Zn4SSe3 in P3m1, (11-20) surface, 9.8 Å film by DFT-HSE06 → computed smallest valence-to-conduction band gap at the same k-point 3.099 eV
Zn5S3Se2 (100) surface in Imm2, 5.8 Å thin film by N12 (remark: doubtful: it includes the strain energy of another functional's geometry) → surface energy γ 0.38 J m⁻²
BaMnAs2O8 in C2/m by DFT-HSE06 (remark: not the ground state) → unit-cell edge length a 8.186 Å, b-axis length 5.324 Å, unit cell dimension c 7.787 Å, volumetric mass density 4.613 g/cm^3, avg. NN distance rNN 1.782 Å, angle β between the conventional lattice vectors a and c 94.22 deg
YCu2O4 in C2/c, Cd substitutional on Cu (CdCu), site fraction 1/8 by DFT-PBEsol (remark: doubtful: it relaxed to a cell whose proportions differ from the given one's by over 8%) → substitutional energy -0.18 eV
ZnC in P-3m1 by HSE06+D3(BJ) (remark: doubtful) → near-Fermi-level density of states (DOS, window half-width ≈ 0.4 eV) 0.161 states/eV per atom
Mg2Ta2Ir3 in R-3m, neutral Ir vacancy (11-fold site), 28-atom cell by DFT-PBEsol → near-Fermi-level density of states (DOS, window half-width ≈ 0.4 eV) 0.458 states/eV per atom
CoNiCu2 in P2/m, Zn substituting for Cu (next to 2 Co, 6 Cu and 4 Ni), 25% Zn by DFT-PBEsol → near-Fermi-level density of states (DOS, window half-width ≈ 0.4 eV) 0.940 states/eV per atom, spin polarisation near the Fermi level -49.75 %, net μ_spin per cell 3.377 μ_B, maximum atom-resolved spin moment 1.524 μ_B
Ni3Pd2Ag3 in C2 by EAM (force field) → incompressibility 145 GPa